[MS-B86bl] RhIn2 (Cmc21): calculated VBM–CBM gap = 0.0 eV